Computed values

Within transition-state theory on r2SCAN+rVV10, the reaction [C2H5O]* + Mo(NtBu)2(NMe2)2 → NMe2* + [C2H5O]Mo(NtBu)2(NMe2) (Mo(NtBu)2(NMe2)2 = bis(tert-butylimido)bis(dimethylamido)molybdenum) at a full inhibitor layer of ethanol (bound by EtOH → C2H5O* + ½ H2; 5.9 per nm²) on bare Mo(110) slab (supercell area 1.54 nm², p_gas = 10 Pa) (remark: not checked against measurements; from a constrained structure, not a true saddle; the separated products may be too high; with estimated vibrations) is found to have a common logarithm of the net per-site reaction rate in s⁻¹ at 150 °C, competition from other reactions ignored of -16.8, a common logarithm of the net per-site reaction rate in s⁻¹ at 250 °C, competition from other reactions ignored of -14.8 and a common logarithm of the net per-site reaction rate in s⁻¹ at 350 °C, competition from other reactions ignored of -13.5.
The reaction C4H4N* + H2 → pyrrole + H* at a full inhibitor layer of pyrrole (bound by pyrrole + OH* → C4H4N* + H2O; 2.7 per nm²) on amorphous Al₂O₃ surface bearing 7.2 OH groups per nm² (supercell area 1.11 nm², p_gas = 10 Pa) was studied in transition-state theory on ωB97M-V//r2SCAN+rVV10 (remark: r2SCAN+rVV10 missed its lab check on layers' densities and losses; a higher saddle may lie on the way; one patch of a glass that a learned potential made; the slab has a lower form), where its common logarithm of the net per-site reaction rate in s⁻¹ at 150 °C, competition from other reactions ignored equals -18.5, its common logarithm of the net per-site reaction rate in s⁻¹ at 250 °C, competition from other reactions ignored equals -14.5, its common logarithm of the net per-site reaction rate in s⁻¹ at 350 °C, competition from other reactions ignored equals -11.8 and its common logarithm of the net per-site reaction rate in s⁻¹ at 450 °C, competition from other reactions ignored equals -9.9.
Within transition-state theory on ωB97M-V//r2SCAN+rVV10, the reaction F* + BuSH → SBu* + HF (BuSH = butanethiol) on amorphous HfO2 with 6.7 F per nm² (1.19 nm² cell, gas at 10 Pa) (remark: r2SCAN+rVV10 missed its lab check on sticking probabilities; includes a rearrangement of the surface; one patch of a glass that a learned potential made; other bonds change too; the slab has a lower form) is found to have a common logarithm of the net per-site reaction rate in s⁻¹ at 150 °C, competition from other reactions ignored of -5.9, a common logarithm of the net per-site reaction rate in s⁻¹ at 250 °C, competition from other reactions ignored of -3.4, a common logarithm of the net per-site reaction rate in s⁻¹ at 350 °C, competition from other reactions ignored of -2.6 and a common logarithm of the net per-site reaction rate in s⁻¹ at 450 °C, competition from other reactions ignored of -2.2.
Within transition-state theory on r2SCAN+rVV10, the reaction Hf(NMe2)4 → Hf(NMe2)3* + NMe2* (Hf(NMe2)4 = tetrakis(dimethylamido)hafnium) at a full inhibitor layer of pyridine (bound by pyridine → pyridine*; 2.5 per nm²) on bare Ru(0001) slab (supercell area 1.57 nm², p_gas = 10 Pa) (remark: not checked against measurements; from a constrained structure, not a true saddle; the final products' energy is unknown; with estimated vibrations) is found to have a common logarithm of the net per-site reaction rate in s⁻¹ at 150 °C, competition from other reactions ignored of -19.9, a common logarithm of the net per-site reaction rate in s⁻¹ at 250 °C, competition from other reactions ignored of -17.4 and a common logarithm of the net per-site reaction rate in s⁻¹ at 350 °C, competition from other reactions ignored of -15.6.
The reaction Si-H* + Hf(MeCp)2Me(OMe) → Si-Hf(MeCp)2(OMe)* + CH4 (Hf(MeCp)2Me(OMe) = methoxo(methyl)bis(methylcyclopentadienyl)hafnium) on Si(100)-(2×1) with two H per dimer, one on each dimer atom (supercell area 1.18 nm², p_gas = 10 Pa) was studied in transition-state theory on HSE06-D3(BJ)//r2SCAN+rVV10 (remark: r2SCAN+rVV10 missed its lab check on sticking probabilities; with estimated vibrations), where its common logarithm of the net per-site reaction rate in s⁻¹ at 150 °C, competition from other reactions ignored equals -7.7, its common logarithm of the net per-site reaction rate in s⁻¹ at 250 °C, competition from other reactions ignored equals -6.6, its common logarithm of the net per-site reaction rate in s⁻¹ at 350 °C, competition from other reactions ignored equals -5.8 and its common logarithm of the net per-site reaction rate in s⁻¹ at 450 °C, competition from other reactions ignored equals -5.2.
The reaction HfCpCl3 → HfCl3* + C5H5* (HfCpCl3 = trichloro(cyclopentadienyl)hafnium) at a full inhibitor layer of acetylacetone (enol) (bound by Hacac → C5H7O2* + ½ H2; 2.7 per nm²) on bare Cu(111) slab (supercell area 1.48 nm², p_gas = 10 Pa) was studied in transition-state theory on r2SCAN+rVV10 (remark: not checked against measurements; from a constrained structure, not a true saddle; includes a rearrangement of the surface; the inhibitors move aside, over an unknown barrier; the product can fall back, so it assumes a further step that takes 1 s; with estimated vibrations), where its common logarithm of the net per-site reaction rate in s⁻¹ at 150 °C, competition from other reactions ignored equals -1.2, its common logarithm of the net per-site reaction rate in s⁻¹ at 250 °C, competition from other reactions ignored equals -1.2 and its common logarithm of the net per-site reaction rate in s⁻¹ at 350 °C, competition from other reactions ignored equals -2.2.
Within transition-state theory on ωB97M-V//r2SCAN+rVV10, the reaction O-H* + SiMe2(nOct)(NMe2) → O-SiMe2(nOct)* + HNMe2 (SiMe2(nOct)(NMe2) = (dimethylamino)dimethyl(octyl)silane) on amorphous SiO₂ surface bearing 4.1 OH groups per nm² (supercell area 2.90 nm², p_gas = 10 Pa) (remark: r2SCAN+rVV10 missed its lab check on sticking probabilities; a lower path may exist; crowded by its periodic images; no saddle was found; one patch of a glass that a learned potential made; the slab has a lower form) is found to have a common logarithm of the net per-site reaction rate in s⁻¹ at 150 °C, competition from other reactions ignored of 3.1, a common logarithm of the net per-site reaction rate in s⁻¹ at 250 °C, competition from other reactions ignored of 1.9, a common logarithm of the net per-site reaction rate in s⁻¹ at 350 °C, competition from other reactions ignored of 1.0 and a common logarithm of the net per-site reaction rate in s⁻¹ at 450 °C, competition from other reactions ignored of 0.4.
The reaction MoO2Br2 → MoO2Br2* (in which the surface's Si-N bond parts) on a-Si₃N₄ with 4.3 NH₂/nm² and 4.3 NH/nm² (supercell area 1.16 nm², p_gas = 10 Pa) was studied in transition-state theory on optB88-vdW//r2SCAN+rVV10 (remark: r2SCAN+rVV10 missed its lab check on sticking probabilities; its edge-sharing tetrahedra may be unusually reactive; one patch of a glass that a learned potential made; the product can fall back, so it assumes a further step that takes 1 s; the slab has a lower form; with estimated vibrations), where its common logarithm of the net per-site reaction rate in s⁻¹ at 150 °C, competition from other reactions ignored equals -0.3, its common logarithm of the net per-site reaction rate in s⁻¹ at 250 °C, competition from other reactions ignored equals 0.7, its common logarithm of the net per-site reaction rate in s⁻¹ at 350 °C, competition from other reactions ignored equals -1.5 and its common logarithm of the net per-site reaction rate in s⁻¹ at 450 °C, competition from other reactions ignored equals -3.1.
The reaction O-[C3H9Si]* + MoCl5 → O-MoCl4* + [C3H9Si]Cl at a full inhibitor layer of (dimethylamino)trimethylsilane (bound by SiMe3(NMe2) + H* → SiC3H9* + C2H7N; 2.8 per nm²), less one molecule per cell, on Cu₂O(100) surface bearing 5.6 bridging OH groups per nm², representing the native oxide of copper (supercell area 1.43 nm², p_gas = 10 Pa) was studied in transition-state theory on r2SCAN+rVV10 (remark: not checked against measurements; an unconfirmed saddle; other bonds change too; with estimated vibrations), where its common logarithm of the net per-site reaction rate in s⁻¹ at 250 °C, competition from other reactions ignored equals -10.3, its common logarithm of the net per-site reaction rate in s⁻¹ at 400 °C, competition from other reactions ignored equals -5.2 and its common logarithm of the net per-site reaction rate in s⁻¹ at 550 °C, competition from other reactions ignored equals -1.9.
Within transition-state theory on r2SCAN+rVV10, the reaction O-H* + MoO2Cl2 → O-MoO2Cl* + HCl at a full inhibitor layer of aniline (bound by aniline + OH* → C6H6N* + H2O; 2.7 per nm²), less one molecule per cell, on amorphous TiO₂ surface bearing 4.1 OH groups per nm² (supercell area 1.46 nm², p_gas = 10 Pa) (remark: not checked against measurements; one patch of a glass that a learned potential made; with estimated vibrations) is found to have a common logarithm of the net per-site reaction rate in s⁻¹ at 250 °C, competition from other reactions ignored of 3.4, a common logarithm of the net per-site reaction rate in s⁻¹ at 400 °C, competition from other reactions ignored of 2.8 and a common logarithm of the net per-site reaction rate in s⁻¹ at 550 °C, competition from other reactions ignored of 2.2.
Within transition-state theory on r2SCAN+rVV10, the reaction O-H* + MoO2Cl2 → O-MoO2Cl* + HCl at a full inhibitor layer of aniline (bound by aniline + OH* → C6H6N* + H2O; 2.3 per nm²) on hydroxylated m-ZrO₂(-111) slab carrying 4.5 bridging OH per nm² (supercell area 1.33 nm², p_gas = 10 Pa) (remark: not checked against measurements; from a constrained structure, not a true saddle; the products lie above the transition state; the separated products may be too high; with estimated vibrations) is found to have a common logarithm of the net per-site reaction rate in s⁻¹ at 250 °C, competition from other reactions ignored of -3.3, a common logarithm of the net per-site reaction rate in s⁻¹ at 400 °C, competition from other reactions ignored of 0.4 and a common logarithm of the net per-site reaction rate in s⁻¹ at 550 °C, competition from other reactions ignored of 1.3.
The reaction Si(nBu)(OH)3 → C4H11O3Si* + H* (by O-H scission; Si(nBu)(OH)3 = butyltrihydroxysilane) on bare W(110) (1.13 nm² cell, gas at 10 Pa) was studied in transition-state theory on rev-vdW-DF2//r2SCAN+rVV10 (remark: this method missed its lab check on sticking probabilities; the adsorbed molecule has a nearly broken bond; with estimated vibrations), where its common logarithm of the net per-site reaction rate in s⁻¹ at 150 °C, competition from other reactions ignored equals 4.3, its common logarithm of the net per-site reaction rate in s⁻¹ at 250 °C, competition from other reactions ignored equals 4.3, its common logarithm of the net per-site reaction rate in s⁻¹ at 350 °C, competition from other reactions ignored equals 4.3 and its common logarithm of the net per-site reaction rate in s⁻¹ at 450 °C, competition from other reactions ignored equals 4.2.
The reaction C6H18NSi2* + H2 → SiMe3(NHSiMe3) + H* at a full inhibitor layer of hexamethyldisilazane (bound by SiMe3(NHSiMe3) → Si2C6H18N* + ½ H2; 1.7 per nm²) on bare TiN(100) surface (supercell area 1.78 nm², p_gas = 10 Pa) was studied in transition-state theory on rev-vdW-DF2//r2SCAN+rVV10 (remark: r2SCAN+rVV10 missed its lab check on layers' densities and losses), where its common logarithm of the net per-site reaction rate in s⁻¹ at 150 °C, competition from other reactions ignored equals -3.8, its common logarithm of the net per-site reaction rate in s⁻¹ at 250 °C, competition from other reactions ignored equals -1.3, its common logarithm of the net per-site reaction rate in s⁻¹ at 350 °C, competition from other reactions ignored equals -0.5 and its common logarithm of the net per-site reaction rate in s⁻¹ at 450 °C, competition from other reactions ignored equals 0.0.